First-principles data

According to r2SCAN+D3, hexagonal CrH (P63/mmc) has an isotropic Poisson's ratio of 0.111.